Simulation summary

formula	symmetry	case	theory	remark	result
rhombohedral BiAlO3	R3c	Ta substitutional on Bi, 1 in 8	DFT (PBEsol)	doubtful: the moment doesn't fit the electron count, so bands are partly filled on this k-mesh	net spin moment of the cell 1.776 μB; largest spin moment on one atom 0.934 μB
LaO2	Immm	Gd substitutional on La, 1 in 10	PBEsol+SOC	-	net spin moment of the cell 6.954 μB; largest spin moment on one atom 6.731 μB; largest orbital moment on one atom, in size 0.020 μB
B-type scandium(III) oxide	C2/m	Na substitutional on Sc (site 3 of 3), 1 in 12	r2SCAN meta-GGA	-	net spin moment of the cell 2 μB; largest spin moment on one atom 0.589 μB
KLi2SbSe4	I-42m	Bi substitutional on Se, 1 in 16	DD-RSH-CAM	doubtful	net spin moment of the cell 1 μB
RbFeGaF6	P312	neutral interstitial O atom, 27-atom cell	DFT (PBEsol)	-	net spin moment of the cell 14 μB; largest spin moment on one atom 3.796 μB
SrNb2V2O11	Cm	Hf substitutional on vanadium (site 1 of 2), 1 in 4	vdW-DF2	-	net spin moment of the cell 1 μB; largest spin moment on one atom 0.738 μB
Fr4TiSe4	I-42m	neutral vacancy on the Ti sublattice, 36-atom cell	HSE06 hybrid DFT	-	net spin moment of the cell 4 μB; largest spin moment on one atom 0.865 μB
α-Ga2O3	R-3c	Re substituting for Ga, 1 in 16	r2SCAN meta-GGA	-	net spin moment of the cell 2.074 μB
AgNCO	P2_1/m	Se substitutional on N, 1 in 12	rVV10	-	net spin moment of the cell 1 μB; largest spin moment on one atom 0.157 μB
Al2TeSe4	I4/m	neutral Al vacancy, 28-atom cell	r²SCAN-L	doubtful: the moment doesn't fit the electron count, so bands are partly filled on this k-mesh	net spin moment of the cell 1.429 μB; largest spin moment on one atom 0.100 μB
Mn2Ir9Rh	P4/mmm	Zn substitutional on Rh, 1 in 4	DFT (PBEsol)	doubtful	net spin moment of the cell 11.74 μB
TiMnTe4	P-3m1	neutral vacancy on the Mn sublattice, 24-atom cell	HISS	-	net spin moment of the cell 5.776 μB; largest spin moment on one atom 3.976 μB
Mg3Nb6O11	P-3m1	Gd substitutional on Nb, 1 in 12	HSE06 hybrid DFT	doubtful	net spin moment of the cell 6 μB; largest spin moment on one atom 6.815 μB
3R beta-CuCNS	R3m	V substituting for Cu, 25% V	DFT-LDA	-	net spin moment of the cell 4 μB; largest spin moment on one atom 3.381 μB
UWB4	Cmmm	neutral interstitial O atom, 24-atom cell	HSE06 hybrid DFT	doubtful	net spin moment of the cell 5.889 μB
bismuth indate	R3c	Ti substitutional on Bi, 1 in 8	DFT (PBEsol)	-	net spin moment of the cell 1 μB; largest spin moment on one atom 0.545 μB
α-tellurium(IV) oxide	P4_12_12	Mn substitutional on Te, 1 in 16	WC	-	net spin moment of the cell 3 μB; largest spin moment on one atom 2.492 μB
ScBr3	-	Se substituting for Br in a sheet, 16.7% Se	r2SCAN meta-GGA	-	net spin moment of the cell 1 μB; largest spin moment on one atom 0.644 μB
Ba2CaPd3O6	Fmmm	Sb substitutional on Pd (site 2 of 2), 1 in 6	LAK	-	net spin moment of the cell 1 μB; largest spin moment on one atom 0.687 μB
X1-lutetium orthosilicate	-	Ga substitutional on Si, 1 in 4	TM	-	net spin moment of the cell 1 μB; largest spin moment on one atom 0.432 μB
alpha-BaZrP2O8	C2/m	N substituting for O (site 3 of 3), 1 in 24	DFT (PBEsol)	-	net spin moment of the cell 1 μB; largest spin moment on one atom 0.487 μB
silicon ditelluride	C2/c	Nb substitutional on Si, 1 in 12	rVV10	doubtful: the moment doesn't fit the electron count, so bands are partly filled on this k-mesh	net spin moment of the cell 0.750 μB; largest spin moment on one atom 0.476 μB
2H-barium nickel trioxide	P6_3/mmc	Br substitutional on O, 5.56% Br	DFT (PBEsol)	-	net spin moment of the cell 1 μB; largest spin moment on one atom 0.300 μB
wurtzite-stannite Cu2CdSiS4	-	Sb substitutional on Si, 1 in 4	DFT-LDA	doubtful: the moment doesn't fit the electron count, so bands are partly filled on this k-mesh	net spin moment of the cell 0.802 μB; largest spin moment on one atom 0.169 μB
nickel(II) oxalate	P2_1/c	Co substitutional on Ni, 1 in 4	MS1	not the ground state	net spin moment of the cell 9 μB; largest spin moment on one atom 2.737 μB
MnBi2GeS6	R3	Sb substitutional on Bi (site 1 of 2), 1 in 6	AM05	not the ground state	net spin moment of the cell 15 μB; largest spin moment on one atom 4.187 μB
TiVO4	P-1	S substitutional on O (site 3 of 4), 1 in 24	DFT (PBEsol)	-	net spin moment of the cell 6 μB; largest spin moment on one atom 0.730 μB
ilmenite-type zinc metatitanate	R-3	Re substitutional on Ti, 1 in 8	r2SCAN meta-GGA	-	net spin moment of the cell 3 μB
Gd3BiO7	Cmcm	neutral vacancy on the Gd sublattice (8-fold site), 44-atom cell	DFT (PBEsol)	-	net spin moment of the cell 74 μB; largest spin moment on one atom 6.870 μB
LiBa2ReN4	P2_1/m	Rb substitutional on Ba (4-fold site), 1 in 8	r²SCAN+rVV10	-	net spin moment of the cell 1 μB; largest spin moment on one atom 0.158 μB
K2MnGeF6	R-3	In substitutional on Ge, 1 in 4	r²SCAN+rVV10	-	net spin moment of the cell 19 μB; largest spin moment on one atom 4.377 μB
CsNaTiO3	Cmcm	Ga substituting for Ti, 1 in 8	r2SCAN meta-GGA	-	net spin moment of the cell 1 μB; largest spin moment on one atom 0.743 μB